TbPO4 (I41/amd); r²SCAN; bulk modulus B0 153 GPa